First-principles data

Calculations on the (100) face of RhSc$_{3}$ (Pnma) (9.8 Å film) with DFT-r2SCAN yield an average nearest-neighbor distance of 2.601 angstrom, a separation of the film's two opposite outermost atomic planes of 9.131 angstrom and a minimum distance between any two atoms of 2.476 angstrom. Calculations on v$_{\mathrm{Sr}}^{×}$ in AsHSr (R3m) (36-atom cell, from the pure elements) with rMS-RPBEl (remark: doubtful: it includes the strain energy of another functional's geometry) yield an energy of formation of 4.74 eV. With DFT-PBEsol, we obtain for MoTa$_{2}$ (P$\bar{3}$m1) an electronic DOS in a window of about ±0.4 eV centered on the Fermi energy of 0.960 states/eV per atom. Calculations on Mn3NiSn8 (P422) with DFT-PBEsol (remark: not the ground state) yield an atomic volume of 18.6 Å3/atom. Calculations on v$_{\mathrm{Cd}}^{×}$ in CdMgO$_{4}$Zn$_{2}$ (I$\bar{4}$2m) (32-atom cell, from the pure elements) with DFT-r2SCAN (remark: doubtful: the cell, or its vacuum, may be too small for this result) yield an energy of formation of 4.89 eV. Calculations on the (100) surface of HfFeGe (I4/mmm) (7.5 Å film) with DFT-r2SCAN (remark: doubtful) yield a work function φ of 4.46 eV. Calculations on v$_{\mathrm{Mo}}^{×}$ in ordered W$_{0.5}$Mo$_{0.5}$Rh (Pmm2) (32-atom cell, from the pure elements) with TM (remark: doubtful: it includes the strain energy of another functional's geometry) yield an energy of formation of 3.23 eV. With rVV10, we obtain for Hf$_{2}$Te$_{6}$Ti (R$\bar{3}$) an electronic DOS in a window of about ±0.4 eV centered on the Fermi energy of 0.437 states/eV per atom. With DFT-PBEsol, we obtain for a (110)-oriented slab of CuK$_{2}$O$_{2}$ (about 11 Å thick (on the ordered crystal's own axes)) a net spin moment of 0.20 μB per atom. With DFT-PBEsol, we obtain for double perovskite CeIrO$_{6}$Sr$_{2}$ a net spin moment of 0.06 μB per atom. With DFT-PBEsol, we obtain for Sn$_{\mathrm{Ga}}$ in Cu$_{2}$GaMn (P4/mmm) (1 in 8) an electronic DOS in a window of about ±0.4 eV centered on the Fermi energy of 0.427 states/eV per atom, a DOS spin polarization near E$_{F}$ of -2.76 %, a cell spin magnetic moment of 0.207 Bohr magnetons and a highest spin magnetic moment among all atomic sites of 2.891 Bohr magnetons. Calculations on v$_{\mathrm{O}}^{×}$ in Al$_{2}$La$_{6}$O (Fm$\bar{3}$m) (36-atom cell, from the pure elements) with DFT-r2SCAN (remark: doubtful) yield an energy of formation of 5.39 eV. With DFT-r2SCAN, we obtain for Ti$_{\mathrm{i}}^{×}$ in Sr2PbO4-type Cd$_{2}$O$_{4}$Sn (28-atom cell) a maximum host-atom displacement Δr$_{max}$ of 1.050 angstrom. Calculations on Si$_{\mathrm{Ge}}$ in CoGe$_{2}$Ir (Fm$\bar{3}$m) (1 in 16) with DFT-PBEsol (remark: doubtful: the average over energy may be far from the value at the Fermi level itself, and can even change the other way) yield an electronic DOS in a window of about ±0.4 eV centered on the Fermi energy of 0.646 states/eV per atom and a DOS spin polarization near E$_{F}$ of -29.17 %. Calculations on O$_{8}$SiTiZr$_{2}$ (Pm) with DFT-r2SCAN yield an atomic volume of 12.0 Å3/atom. Calculations on Co$_{3}$Ir$_{4}$Ru$_{2}$ (Imm2) with DFT-HSE06 yield an electronic DOS in a window of about ±0.4 eV centered on the Fermi energy of 0.698 states/eV per atom. With DFT-HSE06, we obtain for the (100) face of CoGe$_{2}$Nb (P4/nmm) (12.9 Å film) (remark: doubtful: it includes the strain energy of another functional's geometry) a γ$_{surf}$ of 2.04 J m-2. With DFT-PBEsol, we obtain for GeHfO$_{4}$ (P$\bar{4}$2$_{1}$m) a conduction-band effective mass of 0.41 m0. Calculations on the (110) surface of Ti2RuRh (Fm-3m) (10.8 Å film) with DFT-PBEsol yield a work function φ of 4.52 eV. With DFT-PBEsol, we obtain for P substituting for N in AgH3NBr (P21/m) (1 in 12) a substitutional energy of 1.60 eV. Calculations on the (11-20) surface of CdCN2 (R-3m) (5.3 Å film) with DFT-PBEsol yield a γ$_{surf}$ of 0.50 J m-2. Calculations on Lu substituting for Cd in wurtzite CdS (P63mc) (1 in 18) with DFT-r2SCAN (remark: doubtful) yield a substitutional energy of -1.73 eV. Calculations on a (001)-oriented slab of Ba$_{2}$Ga$_{2}$Pd (about 11 Å thick (on the ordered crystal's own axes), with Cd for the outermost Ga) with DFT-PBEsol yield an electronic DOS in a window of about ±0.2 eV centered on the Fermi energy of 0.852 states/eV per atom. With DFT-PBEsol, we obtain for the (110) face of FeTaZr$_{2}$ (P4mm) (8.8 Å film) an electronic DOS in a window of about ±0.2 eV centered on the Fermi energy of 0.972 states/eV per atom and a highest spin magnetic moment among all atomic sites of 0.000 Bohr magnetons. With HISS, we obtain for the (100) surface of In3AsSSe2 (Pmn21) (8.2 Å film) an electron affinity of 4.20 eV. Calculations on Ta$_{\mathrm{Ti}}^{×}$ (next to 4 Ge and 6 Si) in Ge$_{2}$Si$_{6}$TaTi$_{3}$ (C222) (48-atom cell) with DFT-r2SCAN yield an electronic DOS in a window of about ±0.4 eV centered on the Fermi energy of 0.266 states/eV per atom. Calculations on B11 AgTi (P4/nmm) with r2SCAN+SOC yield an electronic DOS in a window of about ±0.4 eV centered on the Fermi energy of 0.518 states/eV per atom. With DFT-PBEsol, we obtain for a freestanding sheet of Ac$_{2}$At$_{2}$Sn an ionization potential (IP) of 4.35 eV. Calculations on the (010) face of O$_{2}$S$_{2}$SnSr$_{2}$ (C2/m) (9.5 Å film) with DFT-r2SCAN yield a γ$_{surf}$ of 0.86 J m-2. Calculations on SnTaTe$_{6}$Zr (P1) with HISS yield an electronic DOS in a window of about ±0.4 eV centered on the Fermi energy of 0.289 states/eV per atom. Calculations on a (100)-oriented slab of AgGaS$_{4}$Zn$_{2}$ (about 11 Å thick ({110} on the underlying tetragonal axes), with Te for the outermost S) with DFT-HSE06 yield a calculated minimum direct energy gap of 1.966 eV. With HISS, we obtain for the (010) face of HfSb$_{2}$ (Pnnm) (11.2 Å film) (remark: doubtful: it includes the strain energy of another functional's geometry) a γ$_{surf}$ of 0.98 J m-2.